First-principles data

Within LAK on r2SCAN geometries, an In atom (bonded to 6 O; 3.58 Å from the defect) at an O vacancy holding one H (charge +1; as H on metal; the missing O was bonded to 2 In and 1 Ga; nearest metals In at 2.0 Å, Ga at 2.0 Å, In at 2.1 Å, Ga at 3.0 Å and In at 3.5 Å) in amorphous InGaZnO4 of low density (5.24 g/cm³) (remark: such values missed their lab check, which had only other elements; a learned potential made the glass) is found to have a ¹¹⁵In quadrupolar coupling constant C_Q of 265 MHz.